[r2SCAN] tetragonal potassium orthovanadate (K₃VO₄) (I4̄2m), (100) face, 8.3 Å thick film: surface energy per unit area = 0.5 J/m^2
[r2SCAN+rVV10] (111) cubic Ti₂Rh₆B surface (Fm3̄m), 18.0 Å thick film: calculated band gap = 0.0 eV